Simulation summary

At the r2SCAN+rVV10 on rev-vdW-DF2 geometries level, an ordered monolayer of the silanetriol C11H26O4Si (O-H* + R-Si(OH)3 → O-Si(OH)2R* + H2O, R = 11-hydroxyundecyl) on OH/NH-terminated β-Si3N4(0001) (6.0 and 6.0 nm⁻², respectively) (2 molecules per nm², 1 per cell) (remark: this kind of calculation missed its lab check; such changes were mostly too negative; the silanes aren't cross-linked) shows a work function shift relative to the uncoated surface, from the vacuum potential step in the absence of band bending of -0.80 eV.
At the HISS + transition-state theory with r2SCAN prefactors level, O vacancy in amorphous In–Zn–O with a cation ratio In:Zn of 1:1 (remark: a learned potential made the glass; not checked against measurements) shows a standard deviation over samples of E_a for defect diffusion, charge state +2, T from 100 to 400 °C of 0.17 eV.